Calculated properties

cubic ordered Ta1.75Nb1.25Cr (P-43m, no. 215) by AM05 (remark: doubtful: it includes the strain energy of another functional's geometry) -> energy of mixing from Nb3Cr and Ta3Cr in the Fm-3m structure -19.41 meV/atom
Ta11NbCr4 (Pm-3m) by r2SCAN-L (remark: doubtful: it includes the strain energy of another functional's geometry) -> energy of mixing from Nb3Cr and Ta3Cr in the Fm-3m structure -6.421 meV/atom